Computed values

Compound, Symmetry, System, Method, Remark, Work function Φ [eV]
orthorhombic WV3(001), "Cmcm, no. 63", 8.5 Å film, PBEsol, -, 4.9
hexagonal IrB3(11-20), "P-6m2, no. 187", 7.3 Å film, r²SCAN, -, 5.5
Bi5Sb7, -, "(010) slab, about 13 Å thick ({11-20} on the underlying hexagonal axes), with Sn for the outermost Sb", HISS, doubtful: this k-mesh is coarse for a metal, 4.5
monoclinic NiHf2Ge2(010), "C2/m, no. 12", 7.8 Å film, BLYP, -, 4.0
hexagonal SnRh2Y(10-10), "P6_3/mmc, no. 194", 7.7 Å film, HSE06, -, 3.7
SrB2C2, -, "(100) slab, about 8 Å thick ({110} on the underlying tetragonal axes), with Ga for the outermost B", MGGAC, -, 4.4
tetragonal Cu3Au5(110), "P4/mmm, no. 123", 8.0 Å film, AM05, -, 4.9
orthorhombic MoUC2(001), "Pnma, no. 62", 5.5 Å film, rVV10, -, 4.9
CaSn2, -, "(10-10) film, about 12 Å thick", TASK, doubtful, 4.3
Ga3PtRu2, -, "(010) slab, about 13 Å thick ({110} on the underlying cubic axes)", LDA, -, 5.1
monoclinic Sn2AuPdLa(010), "P2_1/m, no. 11", 9.2 Å film, PBEsol, -, 4.2
rhombohedral In4AuSb(11-20), "R-3m, no. 166", 9.2 Å film, HSE12s, doubtful, 4.1
monoclinic Ga4Ir2Sr3(010), "C2/m, no. 12", 6.7 Å film, PBEsol, -, 3.2
monoclinic Nb3CN2(010), "P2_1, no. 4", 15.6 Å film, vdW-DF-cx, -, 3.0
tetragonal Zn4Pt2Ba(100), "P4_2/mnm, no. 136", 11.8 Å film, LDA, -, 3.6
InRuLa3, -, "(10-10) slab, about 13 Å thick (on the ordered crystal's own axes), with Y for the outermost La", r²SCAN, -, 3.1